First-principles data

With vdW-DF-cx, we obtain for Li2CuSb (space group Fm-3m) an average DOS within approximately ±0.2 eV of the Fermi level of 0.317 states/eV per atom, a mean Fermi velocity ⟨v_F⟩ of 6.443 10⁵ m/s, a single-crystal elastic constant C11 of 40.61 GPa, a single-crystal elastic constant C12 of 56.22 GPa and a single-crystal elastic constant C44 of 56.22 GPa. With GGA-PBE, we obtain for AsBiRb₆ (space group #123) (at a pressure of 1.5 GPa) (remark: doubtful: the gap is so narrow that the bands may be inverted) an average electron effective mass of 0.09 m_e.